* Fe-Pd compound FePd₂ in P3̄m1: r2SCAN incompressibility 176 GPa